DFT results

precursor complex for gas-phase protolysis, MoO2Cl2 + CH3C(O)OH → MoO2(CH3C(O)O)Cl + HCl, multiplicity: singlet by ωB97M-V//ωB97X-D3(BJ) (remark: not checked against measurements) → H − H(separated reactants) at 298 K -43.7 kJ/mol
intermediate of the gas-phase ligand exchange Ir(hfac)(CO)2 + AlCl3 → IrCl(CO)2 + Al(hfac)Cl2, singlet, with both the old and the new bonds; hfac: hexafluoroacetylacetonate by ωB97M-V//ωB97X-D3(BJ) (remark: not checked against measurements) → H − H(separated reactants) at 298 K -98.0 kJ/mol
pre-reactive complex for the protonolysis reaction Hf(NH2)Cl3 + NH3 → Hf(NH2)2Cl2 + HCl in the gas phase, multiplicity: singlet by PW6B95-D3(BJ)//ωB97X-D3(BJ) (remark: not checked against measurements) → H − H(separated reactants) at 298 K -86.2 kJ/mol
reactant complex of the gas-phase protolysis WH2Cp2 + CH3CH2OH → WH2(CH3CH2O)Cp + CpH, multiplicity: singlet by ωB97M-V//ωB97X-D3(BJ) (remark: not checked against measurements) → H − H(separated reactants) at 298 K -31.5 kJ/mol
the reactant complex of the gas-phase ligand exchange TaH2(CH3)Cl2 + BH3 → TaH3Cl2 + BH2CH3, singlet by ωB97M-V//ωB97X-D3(BJ) (remark: not checked against measurements) → H − H(separated reactants) at 298 K -156.8 kJ/mol
gas-phase ligand-exchange intermediate (reactants PtHCl(CO)2 + SiH4, products PtH2(CO)2 + SiH3Cl), spin singlet, Pt-Cl retained and Pt-H formed, other reacting bonds absent by ωB97M-V//ωB97X-D3(BJ) (remark: not checked against measurements) → H − H(separated reactants) at 298 K -7.7 kJ/mol
gas-phase ligand-exchange intermediate (reactants NiCl2 + Ga(CH3)3, products Ni(CH3)Cl + Ga(CH3)2Cl), spin triplet, original bonds retained alongside the new ones by ωB97M-V//ωB97X-D3(BJ) (remark: not checked against measurements) → H − H(separated reactants) at 298 K -90.6 kJ/mol
pre-reactive complex for the protonolysis reaction SiF(OH)3 + H2O → Si(OH)4 + HF in the gas phase, multiplicity: singlet by PBE0-D3(BJ)//ωB97X-D3(BJ) (remark: not checked against measurements) → H − H(separated reactants) at 298 K -31.4 kJ/mol